DFT results

| crystal | case | theory | remark | isotropic hyperfine parameter a for ⁴⁷Ti [MHz] | dipolar hyperfine constant T for ⁴⁷Ti (A∥ = a_iso + 2T) [MHz] |
|---|---|---|---|---|---|
| anatase titanium dioxide | substitutional vanadium on the Ti site, charge +2, spin 1/2, about C1 symmetry, nucleus: Ti with 6 O at 1.88 to 2.23 Å, 2.23 Å from the atom with the most spin | HSE06 | hardly checked against measurements for such a metal; a lower, rearranged state exists | 2.08 | 0.07 |